r2SCAN-D4//ωB97X-D3(BJ) run on gas-phase dissociative ionization e⁻ + Mo(dmae) → Mo + dmae⁺ (rearranged) + 2 e⁻, dmae: 2-dimethylaminoethoxo (remark: not checked against measurements) finished: thermochemical threshold at 0 K = 8.22 eV
PBE0-D3(BJ)//ωB97X-D3(BJ) run on the gas-phase ion-pair formation e⁻ + CHCl2Br → CHClBr⁺ + Cl⁻ + e⁻ (remark: not checked against measurements) finished: thermochemical threshold at 0 K = 7.79 eV
B2GP-PLYP-D3(BJ)//ωB97X-D3(BJ) run on the gas-phase dissociative ionization e⁻ + CHFClI → CHFI⁺ + Cl + 2 e⁻ (remark: this method's mean absolute error is over its lab check's limit) finished: thermochemical threshold at 0 K = 11.39 eV
r2SCAN-D4//ωB97X-D3(BJ) run on gas-phase DEA reaction C5F12 + e⁻ → CF3CFCF2CF2CF3 + F⁻, parent molecule: perfluoropentane (remark: not checked against measurements) finished: thermochemical threshold at 0 K = 1.45 eV
CCSD(T)//ωB97X-D3(BJ) run on gas-phase dissociative ionization e⁻ + Si(O)Me2 → SiMe2 + O⁺ + 2 e⁻ (remark: not checked against measurements) finished: thermochemical threshold at 0 K = 20.04 eV
B2GP-PLYP-D3(BJ)//ωB97X-D3(BJ) run on gas-phase dissociative ionization e⁻ + SiCl(NMe2)2 → SiCl(NMe2)⁺ + NMe2 + 2 e⁻ (remark: not checked against measurements) finished: thermochemical threshold at 0 K = 10.43 eV
PBE0-D3(BJ)//ωB97X-D3(BJ) run on gas-phase dissociative electron attachment e⁻ + Hthd → (CH3)3CC(OH)CHCO⁻ (rearranged) + tBu, parent molecule: 2,2,6,6-tetramethyl-3,5-heptanedione (enol) (remark: not checked against measurements) finished: thermochemical threshold at 0 K = 0.65 eV
CCSD(T)//ωB97X-D3(BJ) run on gas-phase dissociative electron attachment e⁻ + Mg(iPr)Cl → Mg(iPr) + Cl⁻ (remark: not checked against measurements) finished: thermochemical threshold at 0 K = 1.33 eV
PBE0-D3(BJ)//ωB97X-D3(BJ) run on gas-phase DEA reaction SiHBrI2 + e⁻ → SiHBrI + I⁻ (remark: not checked against measurements) finished: thermochemical threshold at 0 K = 0.01 eV
B2GP-PLYP-D3(BJ)//ωB97X-D3(BJ) run on the gas-phase ion-pair formation e⁻ + Rh(CO)(PF3) → Rh(CO)⁺ + PF3⁻ + e⁻ (remark: not checked against measurements) finished: thermochemical threshold at 0 K = 9.95 eV
CCSD(T)//ωB97X-D3(BJ) run on electron-attachment-induced AsH3 loss from gas-phase AlH2(AsH3) giving AlH2⁻ (remark: not checked against measurements) finished: thermochemical threshold at 0 K = -0.69 eV
r2SCAN-D4//ωB97X-D3(BJ) run on gas-phase ionizing electron–SiCl3(OAc) collision yielding SiCl3 + OAc⁺ + 2e (fragment ion rearranged) (remark: not checked against measurements) finished: thermochemical threshold at 0 K = 12.49 eV